DFT results

Within r2SCAN meta-GGA, Ti2MoHg (space group Fm-3m) is found to have a magnetic moment of 0.00 μB/atom. Within r2SCAN meta-GGA, a (010) slab of Li2B (space group Cmcm) is found to have an E_surf of 0.71 J/m2. Within r2SCAN meta-GGA, the (001) surface of Cu3Sn4 (space group C2/m) is found to have an E_surf of 0.53 J/m2. MnTaO4 (space group P-1) was studied in r²SCAN+U, where its shear modulus G equals 81 GPa and its E equals 211 GPa. A (110) slab of ordered ScMg0.5Hg0.5 (space group Fm-3m) was studied in r2SCAN meta-GGA, where its E_surf equals 1.09 J/m2. Hf23IrN12 (space group Pmm2) (nonmagnetic calculation) was studied in r2SCAN meta-GGA, where its ΔHf equals -1.28 eV atom⁻¹. YTa(AsO4)2(SO4) (space group Cc) was studied in DD-r²SCANH with spin-orbit coupling, where its lowest direct band-to-band transition energy minus band gap in DD-r2SCANH equals 0.00 eV. Mn3Al5 (space group I4/mmm) was studied in r2SCAN meta-GGA, where its shear modulus G equals 86 GPa and its E equals 200 GPa. In2V2O7 (space group C2/m) was studied in r²SCAN+U, where its shear modulus G equals 47 GPa and its E equals 126 GPa. Zr5As2Te4 (space group C2/m) was studied in r2SCAN meta-GGA, where its mass density equals 6.71 g/cm^3, its decomposition energy (negative if stable) equals 1 meV per atom, its cohesive energy (E_coh) equals 5.11 eV atom⁻¹ and its density of states at the Fermi energy equals 0.57 per eV per atom. Within r²SCAN+rVV10, a (110) slab of pyrochlore Sm2Ti2O7 (remark: 4f levels left out) is found to have an electron affinity (semilocal DFT) of 2.95 eV and a semi-local DFT ionization potential (IP) of 6.26 eV. Within r2SCAN meta-GGA, Cu16ZnFe7Sn8Se32 (space group I-42m) is found to have a bulk modulus of 64 GPa. Within the study of a defect (r²SCAN, against HSE06's band edges), interstitial H in BaAs2 (space group Pc) is found to have a defect formation energy E_f (EF at midgap, most favorable chemical potentials) of 1.18 eV. A (10-14) slab of Li8In3 (space group R-3m) was studied in r2SCAN meta-GGA, where its E_surf equals 0.67 J/m2. Within r²SCAN+rVV10, interstitial Co in ordered Mg0.25Hg0.25Zn0.5Se (space group I-42m) is found to have a lattice volume expansion due to a single cobalt interstitial of 16.1 Å3 and a net cell magnetic moment change ΔM for one added Co atom of 1.07 μB. Ba2LuSbO6 (space group Fm-3m) was studied in r2SCAN meta-GGA, where its V/N equals 14.6 Å³ per atom. Within HSE06 hybrid DFT, NaMgBO3 (space group C2/c) is found to have a calculated VBM–CBM gap of 5.70 eV. A (001) slab of SbAsS3 (space group Pnma) was studied in r²SCAN+D4, where its E_surf equals 0.17 J/m2. Within r2SCAN meta-GGA, Zn3GaO4 (space group I-42m) is found to have a mass density of 5.62 g/cm^3, a decomposition energy (negative if stable) of 131 meV per atom, a cohesive energy (E_coh) of 3.86 eV atom⁻¹ and a density of states at the Fermi energy of 0.10 per eV per atom. Zn32S31 (space group R3m) (no spin) was studied in r2SCAN meta-GGA, where its V/N equals 19.6 Å³ per atom. Within HSE06 hybrid DFT, Bi2P4O13 (space group C2/c) is found to have a calculated minimum vertical gap between the valence and conduction bands of 6.39 eV. Within the study of a defect in HSE06 (with r²SCAN+rVV10's lattice and size correction), Ti on In's site in InGaAsP (space group R3m) is found to have an EC − ED (HSE06) of 0.31 eV and a deepest defect level from the nearest band edge (HSE06) of 0.31 eV. Bi4O7 (space group P-1) was studied in r2SCAN meta-GGA, where its ε_elec from r2SCAN equals 5.95. CaMg15Ge8Si8N32 (space group P1) was studied in r²SCANh, where its magnetic moment equals 0.00 μB/atom.